First-principles data

| Formula | Space group | Method | Volume per atom [Å^3/atom] |
|---|---|---|---|
| TiNbCoRu | Imma | DFT (PBEsol) | 14.2 |